Within PET-MAD-S 1.6 (machine-learned potential), trigonal Al3P2Sb [No. 156] is found to have an elastic constant C44 of 33.70 GPa, a Poisson's ratio (Hill average) of 0.271, a Vickers hardness (empirical estimate) of 5.519 GPa, a longitudinal speed of sound in a polycrystal of 6.077 km/s, a transverse speed of sound in a polycrystal of 3.407 km/s and an elastic Debye temperature of 395.5 K.
Within PET-MAD-S 1.6 (machine-learned potential), rhombohedral Ti5SiN8 [No. 166] is found to have an elastic constant C44 of 81.78 GPa, a Poisson's ratio (Hill average) of 0.305, a longitudinal speed of sound in a polycrystal of 9.337 km/s, a transverse speed of sound in a polycrystal of 4.945 km/s and an elastic Debye temperature of 752.5 K.